Computed values

We ran PET-OMat-S (machine-learned potential) on Al₅As₂N₃ in R3m and found that its elastic tensor component C11 is 145.0 GPa, its elastic tensor component C12 is 81.26 GPa, its elastic tensor component C13 is 26.98 GPa, its elastic tensor component C33 is 196.8 GPa and its elastic tensor component C44 is -14.87 GPa.
We ran GAM on cubic Cl₆Cs₂CuSb and found that its elastic tensor component C11 is 34.74 GPa, its elastic tensor component C12 is 11.85 GPa, its elastic tensor component C13 is 28.92 GPa, its elastic tensor component C33 is 26.10 GPa and its elastic tensor component C44 is 12.00 GPa.
When AgInSn in F4̄3m is calculated with PET-OMat-S (machine-learned potential), the elastic tensor component C11 is 32.98 GPa, the elastic tensor component C12 is 40.73 GPa and the elastic tensor component C44 is -13.32 GPa.
We ran PET-OMat-S (machine-learned potential) on Au₂CuSn in P4/mmm and found that its elastic tensor component C11 is 118.2 GPa, its elastic tensor component C12 is 82.81 GPa, its elastic tensor component C13 is 90.33 GPa, its elastic tensor component C33 is 116.8 GPa and its elastic tensor component C44 is 5.63 GPa.
We ran MACE-MPA-0 (machine-learned potential) on Au₂V in P6/mmm (on the lattice of NbAu2) and found that its elastic tensor component C11 is 123.7 GPa, its elastic tensor component C12 is 135.2 GPa, its elastic tensor component C13 is 26.06 GPa, its elastic tensor component C33 is 179.9 GPa and its elastic tensor component C44 is 3.97 GPa.
We ran MACE-MPA-0 (machine-learned potential) on yttrium disulfide in P4₂/mnm (remark: doubtful: the cell is unstable against strain in DFT) and found that its elastic tensor component C11 is 59.38 GPa, its elastic tensor component C12 is 69.66 GPa, its elastic tensor component C13 is 44.14 GPa, its elastic tensor component C33 is 78.21 GPa and its elastic tensor component C44 is -6.81 GPa.
We ran SevenNet-0 (machine-learned potential) on Ti4Fe in I4/m and found that its elastic tensor component C11 is 99.13 GPa, its elastic tensor component C12 is 79.94 GPa, its elastic tensor component C13 is 85.28 GPa, its elastic tensor component C33 is 155.3 GPa and its elastic tensor component C44 is 26.38 GPa.
When CClP in I4mm (at 1.5 GPa) is calculated with PET-OMAD-S+D3(BJ) (machine-learned potential), the elastic tensor component C11 is 9.61 GPa, the elastic tensor component C12 is 21.98 GPa, the elastic tensor component C13 is 7.84 GPa, the elastic tensor component C33 is 40.89 GPa and the elastic tensor component C44 is -3.65 GPa.
When Mo₂Se₈Zr in P3̄m1 is calculated with PET-OMAD-S+D3(BJ) (machine-learned potential) (remark: doubtful: it relaxed to a cell whose proportions differ from the given one's by over 8%), the elastic tensor component C11 is 51.97 GPa, the elastic tensor component C12 is 65.84 GPa, the elastic tensor component C13 is 24.49 GPa, the elastic tensor component C33 is 26.86 GPa and the elastic tensor component C44 is 9.81 GPa.
We ran SevenNet-0 (machine-learned potential) on AuCuHfIn in F4̄3m and found that its elastic tensor component C11 is 137.6 GPa, its elastic tensor component C12 is 143.8 GPa and its elastic tensor component C44 is 18.54 GPa.
We ran PBEsol on Ta2VFe3 in R-3m and found that its elastic tensor component C11 is 413.5 GPa, its elastic tensor component C12 is 169.8 GPa, its elastic tensor component C13 is 165.2 GPa, its elastic tensor component C33 is 333.3 GPa, its elastic tensor component C44 is 80.03 GPa and its Voigt-Reuss-Hill Poisson ratio ν_VRH is 0.320.
When Cu₆Sn in R3̄m is calculated with PET-OMat-S (machine-learned potential), the elastic tensor component C11 is 201.8 GPa, the elastic tensor component C12 is 94.25 GPa, the elastic tensor component C13 is 80.32 GPa, the elastic tensor component C33 is 173.4 GPa and the elastic tensor component C44 is 26.28 GPa.
We ran PET-MAD-S 1.6 (machine-learned potential) on F₆PdSn in R3̄m (remark: doubtful: the cell is unstable against strain in DFT) and found that its elastic tensor component C11 is 50.99 GPa, its elastic tensor component C12 is 77.85 GPa, its elastic tensor component C13 is 55.58 GPa, its elastic tensor component C33 is 160.4 GPa and its elastic tensor component C44 is 24.07 GPa.
When Fe₂Mn₅Ni₇ in P4/mmm is calculated with MEAM (force field) (remark: doubtful: the cell is unstable against strain in DFT), the elastic tensor component C11 is 87.42 GPa, the elastic tensor component C12 is 229.9 GPa, the elastic tensor component C13 is 149.5 GPa, the elastic tensor component C33 is 197.5 GPa and the elastic tensor component C44 is 86.94 GPa.
When Cr2MoZn12 in I4/m is calculated with PET-OMat-S (machine-learned potential), the elastic tensor component C11 is 118.4 GPa, the elastic tensor component C12 is 53.58 GPa, the elastic tensor component C13 is 69.20 GPa, the elastic tensor component C33 is 125.0 GPa and the elastic tensor component C44 is 49.23 GPa.
We ran EAM (force field) on AuPd₂Ta in I4/mmm (remark: doubtful: it relaxed to a cell whose proportions differ from the given one's by over 8%) and found that its elastic tensor component C11 is 169.1 GPa, its elastic tensor component C12 is 227.2 GPa, its elastic tensor component C13 is 165.7 GPa, its elastic tensor component C33 is 215.1 GPa and its elastic tensor component C44 is 51.16 GPa.
When CuFePt₆ in P4/mmm is calculated with PBEsol, the elastic tensor component C11 is 348.3 GPa, the elastic tensor component C12 is 207.1 GPa, the elastic tensor component C13 is 219.5 GPa, the elastic tensor component C33 is 345.3 GPa, the elastic tensor component C44 is 123.3 GPa and the Voigt-Reuss-Hill Poisson ratio ν_VRH is 0.338.
We ran r2SCAN on caesium niobate in R3m (remark: doubtful: the cell is unstable against strain in DFT) and found that its elastic tensor component C11 is 144.0 GPa, its elastic tensor component C12 is 41.41 GPa, its elastic tensor component C13 is 9.99 GPa, its elastic tensor component C33 is 152.0 GPa and its elastic tensor component C44 is 6.66 GPa.
We ran MACE-MPA-0 (machine-learned potential) on Ag₄CuZn₄ in I4/mmm (on the lattice of AuAg4Zn4) (remark: doubtful: it relaxed to a cell whose proportions differ from the given one's by over 8%) and found that its elastic tensor component C11 is 74.64 GPa, its elastic tensor component C12 is 60.05 GPa, its elastic tensor component C13 is 69.16 GPa, its elastic tensor component C33 is 68.59 GPa and its elastic tensor component C44 is 45.18 GPa.
We ran PET-OMAD-S (machine-learned potential) on Au2Al3 in P-3m1 and found that its elastic tensor component C11 is 143.2 GPa, its elastic tensor component C12 is 106.9 GPa, its elastic tensor component C13 is 69.57 GPa, its elastic tensor component C33 is 129.1 GPa and its elastic tensor component C44 is 2.59 GPa.
We ran PET-MAD-S 1.6 (machine-learned potential) on S₄Sc₂Sr in I422 (on the lattice of SrAl2S4) and found that its elastic tensor component C11 is 73.57 GPa, its elastic tensor component C12 is 16.63 GPa, its elastic tensor component C13 is 36.08 GPa, its elastic tensor component C33 is 177.0 GPa and its elastic tensor component C44 is -33.42 GPa.
We ran MACE-MPA-0 (machine-learned potential) on Al₂CuTi₃ in P3̄m1 and found that its elastic tensor component C11 is 186.9 GPa, its elastic tensor component C12 is 82.10 GPa, its elastic tensor component C13 is 47.21 GPa, its elastic tensor component C33 is 235.8 GPa and its elastic tensor component C44 is 19.90 GPa.
When magnesium bromide in Fm3̄m is calculated with GAM (remark: doubtful: the cell is unstable against strain in DFT), the elastic tensor component C11 is 101.5 GPa, the elastic tensor component C12 is 2.19 GPa and the elastic tensor component C44 is -16.91 GPa.
When AuHfMnRh in F4̄3m is calculated with PET-OMat-S (machine-learned potential), the elastic tensor component C11 is 135.2 GPa, the elastic tensor component C12 is 149.3 GPa and the elastic tensor component C44 is 44.55 GPa.